* Zr₄SnC₂Se in P6̄m2, no. 187, neutral Se-on-C antisite defect, pure-element reservoirs, 32-atom supercell: r²SCAN formation energy 1.28 eV
* La₃Rh₂In₃ in P31m, no. 157, neutral La-on-In antisite defect, pure-element reservoirs, 24-atom supercell: PET-OMAD-S (machine-learned potential) formation energy 0.14 eV
* Ba₂CdBi₂ in Cmc2₁, no. 36, neutral Ba vacancy (7-fold site), pure-element reservoirs, 30-atom supercell: HSE06 (remark: doubtful: it includes the strain energy of another functional's geometry) formation energy 4.16 eV
* Hf₃ZrC₂N₂ in R3m, no. 160, neutral C vacancy (next to 6 Hf), pure-element reservoirs, 32-atom supercell: TM (remark: doubtful: it includes the strain energy of another functional's geometry) formation energy 2.29 eV
* BaAu₂SnSb in I4̄m2, no. 119, neutral Sb-on-Sn antisite defect, pure-element reservoirs, 25-atom supercell: HSE06 (remark: doubtful: it includes the strain energy of another functional's geometry) formation energy 0.06 eV
* MgSc₂GeO₆ in R3, no. 146, neutral Mg-on-Sc antisite defect (site 1 of 2), pure-element reservoirs, 40-atom supercell: GGA-PBEsol formation energy 4.73 eV
* MgScNiCu in F4̄3m, no. 216, neutral Ni-on-Mg antisite defect, pure-element reservoirs, 32-atom supercell: PET-OMat-S (machine-learned potential) formation energy 0.41 eV
* In3GaTeS3 in Pm, neutral In-on-Ga antisite, 32-atom cell, from the pure elements: r²SCAN formation energy -0.18 eV
* CsGdMnSe3 in Cmcm, neutral Se vacancy (next to 2 Mn), 36-atom cell, from the pure elements: GGA-PBEsol (remark: not the ground state) formation energy 3.74 eV
* LaScNi₄ in F4̄3m, no. 216, neutral Sc-on-La antisite defect, pure-element reservoirs, 24-atom supercell: GGA-PBEsol formation energy -0.85 eV
* InGa5Al2P8 in Pm, neutral In-on-P antisite (site 6 of 8), 32-atom cell, from the pure elements: r²SCAN (remark: doubtful) formation energy 3.73 eV
* ZrNbGe₂Sb₂ in P4mm, no. 99, neutral Zr vacancy, pure-element reservoirs, 24-atom supercell: PET-OMat-S (machine-learned potential) formation energy 3.79 eV
* NpB₂C in R3̄m, no. 166, neutral B-on-C antisite defect, pure-element reservoirs, 24-atom supercell: LDA (remark: doubtful: it includes the strain energy of another functional's geometry) formation energy 0.84 eV
* TaMo2ReSe8 in Pmm2, neutral Mo vacancy (site 1 of 2), 24-atom cell, from the pure elements: r²SCAN+rVV10 formation energy 4.16 eV
* Ti₃InN in Cmmm, no. 65, neutral N vacancy, pure-element reservoirs, 30-atom supercell: r²SCAN formation energy 4.97 eV
* V₃Cr₅ in P4/mmm, no. 123, neutral Cr vacancy (next to 8 V), 32-atom supercell, Cr-rich conditions: HSE06 (remark: doubtful: it includes the strain energy of another functional's geometry) formation energy 2.08 eV
* ordered Mg₀.₂₅Zn₀.₇₅O in P2₁/m, no. 11, neutral Zn vacancy (site 1 of 3), pure-element reservoirs, 32-atom supercell: PBEsol+D3(BJ) (remark: doubtful: it includes the strain energy of another functional's geometry) formation energy 4.69 eV
* ScIn3S6 in P21/m, neutral In vacancy (site 2 of 3), 40-atom cell, from the pure elements: BEEF-vdW (remark: doubtful: it includes the strain energy of another functional's geometry) formation energy 2.53 eV
* AuCu₂Sn₃ in R3̄c, no. 167, neutral Cu vacancy, pure-element reservoirs, 24-atom supercell: r²SCAN formation energy 0.36 eV
* PdNi₃N in C2/m, no. 12, neutral Ni vacancy (site 2 of 3), pure-element reservoirs, 30-atom supercell: GGA-PBEsol formation energy 0.87 eV
* Ni₂PO₅ in Fddd, no. 70, neutral H at an interstitial site, pure-element reservoirs, 32-atom supercell: GGA-PBEsol formation energy -0.13 eV
* AuCoO₂ in R3̄m, no. 166, neutral Co vacancy, pure-element reservoirs, 28-atom supercell: r²SCAN formation energy 4.31 eV
* Ba₅Ga₂Sb in Fmmm, no. 69, neutral Ba vacancy (site 1 of 3), pure-element reservoirs, 32-atom supercell: LDA (remark: doubtful: it includes the strain energy of another functional's geometry) formation energy 1.51 eV
* AgAu₂InSb₂ in P4̄m2, no. 115, neutral In vacancy, pure-element reservoirs, 24-atom supercell: HSE06 (remark: doubtful: it includes the strain energy of another functional's geometry) formation energy 0.28 eV